Simulation summary

A Bi-for-Ir substitution in NiAs-type IrSn (Bi doping level: 16.7%) was studied in r2SCAN+D3(BJ), where its near-Fermi-level density of states (DOS, window half-width ≈ 0.4 eV) equals 0.457 states/eV per atom.

Within DFT (LDA), phosphorus replacing tellurium (P_Te) (site 3 of 3) in Y8Sb3Te4 (C2/m, no. 12) (1 in 8) is found to have a near-Fermi-level density of states (DOS, window half-width ≈ 0.4 eV) of 0.462 states/eV per atom.

the lanthanum antimonide(110) surface (P4/mmm, no. 123) (17.5 Å film) was studied in optB86b-vdW (remark: doubtful), where its WF equals 3.65 eV.

Ta3MoAsP3 (Amm2, no. 38) was studied in r2SCAN+SOC (remark: doubtful: it includes the strain energy of another functional's geometry), where its formation enthalpy equals -0.83 eV/atom.

the NiGeO3(11-20) surface (R-3, no. 148) (4.9 Å film) was studied in HSE03, where its EA equals 4.77 eV.

Lithium replacing silicon (Li_Si) in C40 tantalum disilicide (P6422, no. 181) (16.7% Li) was studied in DFT-r2SCAN, where its near-Fermi-level density of states (DOS, window half-width ≈ 0.4 eV) equals 0.463 states/eV per atom.

Tin replacing cobalt (Sn_Co) in Mg2CrCo3S8 (R-3m, no. 166) (1 in 6) was studied in DFT (LDA) (remark: not the ground state; doubtful: it includes the strain energy of another functional's geometry), where its ΔE_sub equals 0.38 eV.

Within DFT-HSE06, a neutral Ge-on-Ca antisite in Ca4GeSe5 (I4) (30-atom cell, from the pure elements) (remark: doubtful: it includes the strain energy of another functional's geometry) is found to have an E_form of 4.30 eV.

La2SnI2 (P-3m1, no. 164) was studied in r2SCAN+D3(BJ), where its hole eff. mass (directional harmonic avg.) equals 0.755 mₑ.

Within DFT (LDA), the ZrNbAlC(11-20) surface (P-3m1, no. 164) (8.0 Å film) is found to have a near-Fermi-level density of states (DOS, window half-width ≈ 0.2 eV) of 0.693 states/eV per atom.

the SrCuBi(11-20) surface (P-6m2, no. 187) (4.5 Å film) was studied in r2SCAN+rVV10+SOC, where its ionization potential (IP) equals 3.30 eV.

Within DFT-PBEsol, a neutral nickel antisite on the silicon site (Ni_Si) in Ni6BSi2 (P31m, no. 157) (27-atom cell, from the pure elements) is found to have an E_form of 2.06 eV.

the Y2ZrCo2(100) surface (Immm, no. 71) (3.8 Å film) was studied in DFT-HSE06, where its calculated energy gap equals 0.00 eV.

Vanadium replacing tantalum in trirutile nickel tantalate (1 in 8) was studied in OFR2, where its net μ_spin per cell equals 8 μB and its highest spin moment of any atom equals 1.595 μB.

Yb6O6Se2S (P-31m) was studied in DFT-PBEsol, where its optical constant k at λ = 193 nm equals 1.583, its directionally averaged long-wavelength refractive index equals 2.341 and its refractive index difference n_e − n_o equals -0.021.

Within DFT-PBEsol, Zn substituting for Rh in MnRhCoGe (F-43m) (1 in 8) is found to have an a-axis lattice constant of 5.846 angstrom, an average nearest-neighbor distance at the 8-coordinate dopant site of 2.520 angstrom and a change in average atomic volume of -0.075 %.

An atomically thin sheet of MnCr2O8 (P-3, no. 147) (1 layer) was studied in rVV10, where its highest spin moment of any atom equals 2.357 μB.

Within DFT-r2SCAN, BaRhIrSn2 (I-4m2, no. 119) is found to have a formation enthalpy of -0.57 eV/atom.

the Mn2Ge(10-10) surface (P-62m, no. 189) (5.6 Å film) was studied in PBEsol+DMFT, where its largest local d moment surviving at long times in the paramagnet equals 3.417 μB and its max. instantaneous d moment equals 3.582 μB.

Bismuth replacing tellurium (Bi_Te) (site 2 of 3) in Zn4STe3 (P3m1, no. 156) (1 in 12) was studied in DD-r2SCANH (remark: doubtful), where its calculated maximum gap around the Fermi energy equals 0.696 eV, its net μ_spin per cell equals 0.000 μB and its highest spin moment of any atom equals 0.000 μB.

A neutral rubidium vacancy (V_Rb) (12-fold site) in Rb5H3Cl2 (C2/m, no. 12) (30-atom cell) was studied in rev-vdW-DF2, where its net μ_spin per cell equals 0.999 μB and its highest spin moment of any atom equals 0.069 μB.

Within MACE-MPA-0 (machine-learned potential), Co2PtSi2 (P4/mbm, no. 127) is found to have an elastic tensor component C44 of 62.64 GPa, a Hill-averaged Poisson ratio of 0.367, a polycrystalline P-wave velocity of 5.602 km/s, an aggregate shear-wave velocity V_S of 2.564 km/s and a θ_D from the mean sound velocity of 377.2 K.

Ca6SnSiO2 (I4/mmm) was studied in DFT-r2SCAN, where its calculated energy gap equals 0.16 eV.

the BaMnFeAs2(100) surface (I-4m2, no. 119) (3.9 Å film) was studied in DFT-HSE06, where its calculated energy gap equals 0.00 eV.